La₄AsPTe₂ (Pmm2, orthorhombic)
functional: GGA-PBEsol
vL (polycrystal): 4.263 km/s
transverse elastic wave velocity in the polycrystal: 2.378 km/s
θD from the mean sound velocity: 253.4 K

Ti4Au4AlTl3 (P-43m)
functional: GGA-PBEsol
vL (polycrystal): 3.935 km/s
transverse elastic wave velocity in the polycrystal: 1.915 km/s
θD from the mean sound velocity: 234.8 K

TiV₂Ru (F4̄3m, cubic)
functional: PET-OMAD-S (machine-learned potential)
vL (polycrystal): 5.851 km/s
transverse elastic wave velocity in the polycrystal: 2.582 km/s
θD from the mean sound velocity: 364.4 K

In₂Pd₄SnSbBi₂ (Cm, monoclinic)
functional: GGA-PBEsol
vL (polycrystal): 3.598 km/s
transverse elastic wave velocity in the polycrystal: 1.628 km/s
θD from the mean sound velocity: 194.7 K